{"formula": "Rb2Bi3", "sg": "Fmmm, orthorhombic", "xc": "r2SCAN+rVV10", "elongation of the equilibrium shape": 1.03, "flatness of the equilibrium shape": 1.251, "mean surface energy of the equilibrium shape [J/m²]": 0.25, "formation energy of a 5 nm particle [eV per atom]": -0.297, "sphericity of the equilibrium shape": 0.89}
{"formula": "B4 ZnO", "case": "(11-20) facet, slab: large", "xc": "the study of adsorption in HSE06+D4 (starting from r2SCAN's structures)", "remark": "at this coverage", "adsorption energy of H by HSE06+D4 [eV]": 0.545}
{"formula": "In2SeS2", "sg": "P61", "xc": "hybrid DFT (HSE06)", "theoretical least direct gap [eV]": 2.49, "theoretical band gap with spin-orbit coupling [eV]": 2.45, "density [g/cm³]": 4.37, "energy above competing phases [meV/atom]": 10}
{"formula": "Zn3Te2Se", "sg": "Cc, monoclinic", "xc": "DFT (r2SCAN)", "formation energy [eV/atom]": -0.65}
{"formula": "Y2MoO5", "sg": "Pnma, orthorhombic", "xc": "r2SCAN+U (on a learned potential's structures, which DFT didn't relax again where its forces were small, with any size correction from that potential's own relaxations)", "remark": "here with no correction for the supercell's size", "migration barrier for O by vacancies along the easiest path [eV]": 0.73}
{"formula": "Ruddlesden-Popper Sr2TiO4", "sg": "I4/mmm", "xc": "the study of doping limits (r2SCAN, against HSE06's band edges)", "n-type doping limit below the conduction-band bottom [eV]": -1.49}
{"formula": "SrGd2BeO5", "sg": "Pnma, orthorhombic", "case": "(410) facet", "xc": "DFT (r2SCAN)", "surface energy [J/m2]": 0.99}
{"formula": "In7AlBi8", "sg": "F-43m", "xc": "r2SCAN+rVV10", "formation energy [eV/atom]": -0.03}